Simulation summary

- LaInS2 (space group R3m): HSE06 volume 29.5 Å³ per atom